DFT results

Gd$_2$ZrO$_5$ [#63] / r2SCAN+rVV10 / enthalpy of formation -3.75 eV atom⁻¹
ZnInAlTiN$_4$ [#7] / r²SCAN / V/N 12.4 Å³ per atom
ordered HfGa$_{0.5}$Al$_{0.5}$ [#109] / r²SCAN / v$_F$ (rms) 4.51 10⁵ m/s / ω$_p$,a 3.89 eV / plasma frequency along the b axis 3.89 eV / plasma frequency for light polarized along c 2.43 eV
Fe$_4$B$_6$O$_{13}$ [#121] / r2SCAN+U / bulk modulus 191 GPa
Cs$_4$Ge$_4$Ta$_2$O$_{15}$ [#166] / r²SCAN / V/N 18.2 Å³ per atom
KV3S6 [P-62m] / r²SCAN / magnetic moment 0.00 μ_B/atom
Mg$_3$Pt$_6$Ga$_2$Pb [#139], (0 0 1) slab / RPBE / Cl adsorption energy (RPBE) -0.33 eV
Na$_2$La$_2$Th$_5$ [#164] / r2SCAN+rVV10 / decomposition energy ΔE$_d$ (compound minus competing phases) 24 meV atom⁻¹
Zr$_2$ZnGa$_5$ [#119] / r²SCAN / elastic shear modulus 75 GPa / modulus of elasticity 183 GPa
Nb4SbO8(PO4)3 [P-4], (001) surface / r2SCAN+rVV10 / ionization energy (IE) calculated with a semilocal XC functional 9.20 eV / electron affinity χ from a semilocal functional 6.00 eV
RbHf$_2$B$_6$ [#57], (1 0 0) slab / r²SCAN / surface energy 0.11 J m⁻²
SrLaWReN6 [R3] / r²SCAN / volumetric mass density 8.72 g/cm³ / decomposition energy ΔE$_d$ (compound minus competing phases) 78 meV atom⁻¹
BaBi$_4$Ti$_4$O$_{15}$ [#9] / r²SCAN / enthalpy of formation -2.51 eV atom⁻¹
Pd$_5$ZnAl$_5$ [#156] / r²SCAN / enthalpy of formation -0.78 eV atom⁻¹
LiRe$_2$Al [#99] / PBEsol / magnetic moment 0.00 μ_B/atom
MgAl$_2$SiN$_4$ [#7], fluorine in an interstitial position ($\mathrm{F_{i}}$) / r2SCAN, against HSE06's band edges / defect acceptor level above the valence band edge 1.61 eV / distance of the deepest charge transition level from the closer band edge 1.61 eV
NaSr$_2$Zr$_4$Zn$_{12}$ [#160] / r2SCAN+rVV10 / elastic shear modulus 29 GPa / modulus of elasticity 71 GPa
Ba$_6$Ti$_3$Te$_2$O$_{18}$ [#44] / r²SCAN / volumetric mass density 5.99 g/cm³ / atomisation energy per atom 5.61 eV atom⁻¹
Ti$_{15}$P$_2$S$_{31}$ [#160] / HSE06+D3 / V/N 19.7 Å³ per atom
ordered In$_{0.25}$Ga$_{0.75}$Sb$_{0.5}$As$_{0.5}$ [#5] / HSE06 / calculated E$_g$^dir 0.77 eV / calculated band gap with SOC 0.61 eV
Zr$_2$WRe$_3$ [#148], (01$\bar{1}$2) slab / r²SCAN / electron work function 4.23 eV
PaCoSi [#62], (1 0 1) slab, spin-restricted / r²SCAN (remark: perhaps lowered by a distortion) / surface energy 1.48 J m⁻²
Ba$_3$Sn(PF$_6$)$_8$ [#8], (1 1 0) slab / r2SCAN+rVV10 (remark: perhaps lowered by a distortion) / surface energy 0.20 J m⁻²
K$_3$Cu$_3$W$_2$S$_7$ [#4] / r²SCAN / volumetric mass density 3.89 g/cm³ / decomposition energy ΔE$_d$ (compound minus competing phases) 27 meV atom⁻¹ / atomisation energy per atom 4.26 eV atom⁻¹
Ba$_4$Al$_6$O$_{12}$Te [#217] / r2SCAN+rVV10 / V/N 19.1 Å³ per atom
Hf$_{12}$AgC$_8$S$_8$ [#166] / r²SCAN / enthalpy of formation -1.28 eV atom⁻¹
LaGaN [#63] / r2SCAN+rVV10 / elastic shear modulus 55 GPa / modulus of elasticity 141 GPa
SnSi9 [Imm2] / r²SCAN / volumetric mass density 2.89 g/cm³ / decomposition energy ΔE$_d$ (compound minus competing phases) 53 meV atom⁻¹ / atomisation energy per atom 4.47 eV atom⁻¹
Bi$_8$In$_3$IrTa$_3$SbO$_{28}$ [#1], (1 1 $\bar{1}$) slab / r²SCAN (remark: may be polar) / surface energy 0.94 J m⁻²
Sr2CuAsTe [P63/mmc], neutral Cu vacancy / r²SCAN / change in total cell magnetization due to one vacancy 0.00 Bohr magnetons
CeTh$_7$O$_{16}$ [#69] / r²SCAN / static dielectric constant ε$_0$ 22.0
BiCdO$_2$Br [#11] / r2SCAN+D4 / enthalpy of formation -1.31 eV atom⁻¹